Computed values

Compound & Case & Functional & Remark & Result \\
\hline
a-Al2O3 with a surface OH coverage of 7.2 per nm² & bis(ethylcyclopentadienyl)ruthenium adsorbed on a full inhibitor layer of aniline (bound by aniline + OH* → C6H6N* + H2O; 4.5 per nm²), less one molecule per cell,, 1.11 nm² cell, gas at 10 Pa & transition-state theory on rev-vdW-DF2//r2SCAN+rVV10 & not checked against measurements; crowded by its periodic images; one patch of a glass that a learned potential made; the slab has a lower form; with estimated vibrations & log10(equilibrium coverage) of the molecularly adsorbed species at 250 °C, as a fraction of sites and with reactions neglected -8.8 \\
W(110) (clean surface) & Mo(CO)6 adsorbed on a full inhibitor layer of N,N-dimethylaniline (bound by PhNMe2 → C8H10N* + ½ H2; 2.0 per nm²), 1.48 nm² cell, gas at 10 Pa & transition-state theory on r2SCAN+rVV10 & not checked against measurements; with estimated vibrations & log10(equilibrium coverage) of the molecularly adsorbed species at 250 °C, as a fraction of sites and with reactions neglected -9.8 \\
a-SiO2 with a surface OH coverage of 4.1 per nm² & MoOCl4 adsorbed on a full inhibitor layer of butylphosphonic acid (bound by BuPO3H2 + OH* → PC4H10O3* + H2O; 3.4 per nm²), less one molecule per cell,, 1.45 nm² cell, gas at 10 Pa & transition-state theory on r2SCAN+rVV10 & not checked against measurements; one patch of a glass that a learned potential made; the slab has a lower form; with estimated vibrations & log10(equilibrium coverage) of the molecularly adsorbed species at 400 °C, as a fraction of sites and with reactions neglected -3.9 \\
H/4H-SiC(0001) (one H on every first-layer Si) & bis(cyclopentadienyl)ruthenium adsorbed, 0.98 nm² cell, gas at 10 Pa & transition-state theory on rev-vdW-DF2//r2SCAN+rVV10 & not checked against measurements; on the hexagonally stacked one of this polytype's two terraces & log10(equilibrium coverage) of the molecularly adsorbed species at 250 °C, as a fraction of sites and with reactions neglected -9.3 \\
Ru(0001) (clean surface) & tetrakis(dimethylamido)hafnium adsorbed on a full inhibitor layer of butylamine (bound by BuNH2 → C4H10N* + ½ H2; 2.5 per nm²), 1.57 nm² cell, gas at 10 Pa & transition-state theory on optB88-vdW//r2SCAN+rVV10 & not checked against measurements; with estimated vibrations & log10(equilibrium coverage) of the molecularly adsorbed species at 250 °C, as a fraction of sites and with reactions neglected -4.3 \\
a-Si3N4 with 4.3 NH2/nm² and 4.3 NH/nm² & TiCl4 adsorbed on a full inhibitor layer of acetylacetone (enol) (bound by Hacac + NH2* → C5H7O2* + NH3; 3.4 per nm²), 1.16 nm² cell, gas at 10 Pa & transition-state theory on optB88-vdW//r2SCAN+rVV10 & not checked against measurements; one patch of a glass that a learned potential made; the slab has a lower form; with estimated vibrations & log10(equilibrium coverage) of the molecularly adsorbed species at 250 °C, as a fraction of sites and with reactions neglected -3.4 \\
Mo(110) (clean surface) & MoCl5 adsorbed on a full inhibitor layer of pentanenitrile (bound by BuCN → C5H8N* + ½ H2; 2.6 per nm²), 1.54 nm² cell, gas at 10 Pa & transition-state theory on r2SCAN+rVV10 & not checked against measurements; with estimated vibrations & log10(equilibrium coverage) of the molecularly adsorbed species at 400 °C, as a fraction of sites and with reactions neglected 0.0 \\
a-HfO2 with a surface OH coverage of 6.7 per nm² & tetrakis(dimethylamido)zirconium adsorbed, 1.19 nm² cell, gas at 10 Pa & transition-state theory on r2SCAN+rVV10 & not checked against measurements; one patch of a glass that a learned potential made & log10(equilibrium coverage) of the molecularly adsorbed species at 250 °C, as a fraction of sites and with reactions neglected -6.6 \\
amorphous TiO2 with 4.1 OH per nm² & HfCl4 adsorbed on a full inhibitor layer of butylphosphonic acid (bound by BuPO3H2 + OH* → PC4H10O3* + H2O; 3.4 per nm²), less one molecule per cell,, 1.46 nm² cell, gas at 10 Pa & transition-state theory on rev-vdW-DF2//r2SCAN+rVV10 & not checked against measurements; a better pose may have been missed; one patch of a glass that a learned potential made; the reference layer relaxed to a lower form; with estimated vibrations & log10(equilibrium coverage) of the molecularly adsorbed species at 250 °C, as a fraction of sites and with reactions neglected -1.9 \\
Si(100)-(2×1), with one Cl on each dimer atom & MoO2Cl2 adsorbed, 1.18 nm² cell, gas at 10 Pa & transition-state theory on r2SCAN+rVV10 & not checked against measurements & log10(equilibrium coverage) of the molecularly adsorbed species at 250 °C, as a fraction of sites and with reactions neglected -10.1 \\
hydroxylated monoclinic ZrO2(-111), with 4.5 bridging OH per nm², carrying the product of O-H* + RuO4 → O-RuO3(OH)* & H2 adsorbed, 1.33 nm² cell, gas at 10 Pa & transition-state theory on r2SCAN+rVV10 & not checked against measurements & log10(equilibrium coverage) of the molecularly adsorbed species at 250 °C, as a fraction of sites and with reactions neglected -8.2 \\
wurtzite CoO(0001) with 5.7 bridging OH per nm² (a model of cobalt's native oxide) & MoCl5 adsorbed on a full inhibitor layer of aniline (bound by aniline + OH* → C6H6N* + H2O; 3.6 per nm²), 1.40 nm² cell, gas at 10 Pa & transition-state theory on HSE06-D3(BJ)//r2SCAN+rVV10 & not checked against measurements; it binds more strongly between the inhibitors; the adsorbed precursor is ionized, so this holds only at about one per cell; with estimated vibrations & log10(equilibrium coverage) of the molecularly adsorbed species at 400 °C, as a fraction of sites and with reactions neglected 0.0 \\